{"formula": "RbTiBr5", "sg": "Imm2", "xc": "r2SCAN+rVV10", "minimum titanium–bromine bond distance d_min [Å]": 2.36, "minimum rubidium–bromine bond distance d_min [Å]": 3.38}
{"formula": "Sc3Ni3Al", "sg": "No. 63", "xc": "r2SCAN", "shortest Ni–Ni bond length [Å]": 2.34, "minimum nickel–aluminum bond distance d_min [Å]": 2.45, "minimum scandium–nickel bond distance d_min [Å]": 2.61}
{"formula": "MnCoSn4", "sg": "No. 97", "xc": "r2SCAN", "minimum manganese–cobalt bond distance d_min [Å]": 2.68, "minimum manganese–tin bond distance d_min [Å]": 2.81}
{"formula": "BaZn2AlSi", "sg": "I4mm", "xc": "r2SCAN", "minimum aluminum–silicon bond distance d_min [Å]": 2.59, "minimum zinc–silicon bond distance d_min [Å]": 2.62, "minimum barium–silicon bond distance d_min [Å]": 3.41}
{"formula": "OsTe2Cl12", "sg": "No. 2", "xc": "r2SCAN+rVV10", "minimum osmium–chlorine bond distance d_min [Å]": 2.31, "minimum tellurium–chlorine bond distance d_min [Å]": 2.33}
{"formula": "Ba3Sc2H2O5", "sg": "No. 139", "xc": "r2SCAN", "minimum scandium–oxygen bond distance d_min [Å]": 2.00, "minimum scandium–hydrogen bond distance d_min [Å]": 2.46, "minimum barium–oxygen bond distance d_min [Å]": 2.65}
{"formula": "CaSiN2", "sg": "Pna21", "xc": "r2SCAN", "minimum silicon–nitrogen bond distance d_min [Å]": 1.74, "minimum calcium–nitrogen bond distance d_min [Å]": 2.37}
{"formula": "Zr4NiGa3", "sg": "No. 25", "xc": "r2SCAN", "shortest Ga–Ga bond length [Å]": 2.51, "minimum nickel–gallium bond distance d_min [Å]": 2.52, "minimum zirconium–nickel bond distance d_min [Å]": 2.66, "minimum zirconium–gallium bond distance d_min [Å]": 2.79}
{"formula": "CrAg7", "sg": "No. 225", "xc": "r2SCAN", "shortest Ag–Ag bond length [Å]": 2.90, "minimum chromium–silver bond distance d_min [Å]": 2.90}
{"formula": "HgZn(AsO4)(OH)", "sg": "No. 62", "xc": "r2SCAN", "minimum hydrogen–oxygen bond distance d_min [Å]": 0.97, "minimum arsenic–oxygen bond distance d_min [Å]": 1.69, "minimum zinc–oxygen bond distance d_min [Å]": 2.04, "minimum mercury–oxygen bond distance d_min [Å]": 2.10}
{"formula": "EuGe3", "sg": "P63/mmc", "xc": "r2SCAN", "shortest Ge–Ge bond length [Å]": 2.63, "minimum europium–germanium bond distance d_min [Å]": 3.19}
{"formula": "magnesium manganese silicate (MgMnSiO4)", "sg": "No. 62", "xc": "r2SCAN+U", "minimum silicon–oxygen bond distance d_min [Å]": 1.62, "minimum magnesium–oxygen bond distance d_min [Å]": 2.07, "minimum manganese–oxygen bond distance d_min [Å]": 2.13}